optPBE-vdW predicts that Ti4Ru in I4/m has a mean atomic volume of 16.1 Å3/atom.